Calculated properties

When PtCrO2 in C2/m is calculated with DFT-PBEsol, the N(E) within ~0.4 eV of EF is 0.187 states/eV per atom and the largest local spin magnetic moment μ_spin is 2.173 μB.
When TiWN2 in P-6m2 (P-6m2 order with 8% unlike pairs) is calculated with DFT (LDA), the N(E) within ~0.4 eV of EF is 0.550 states/eV per atom.
When ordered TaW1.5Mo0.5 in Cmm2 is calculated with DFT-PBEsol, the N(E) within ~0.2 eV of EF is 0.501 states/eV per atom.
We ran DFT (LDA) on InLiO in P4/mmm (2.5 GPa) and found that its N(E) within ~0.2 eV of EF is 0.140 states/eV per atom.
We ran DFT-PBEsol on IrCoCu4Al6 in P2/m (at 8 GPa) and found that its mean atomic volume is 12.9 Å³ per atom.
When L12 ScGa3 in Pm-3m is calculated with DFT-PBEsol (remark: doubtful), the average electron speed at the Fermi level is 6.177 10⁵ m/s.
When Cd3Zn4S4Se3 in R3m is calculated with SevenNet-l3i5+D3(BJ) (machine-learned potential), the mean atomic volume is 23.2 Å³ per atom.
We ran SevenNet-0 (machine-learned potential) on Li7TiO6 in R3 and found that its mean atomic volume is 9.3 Å³ per atom.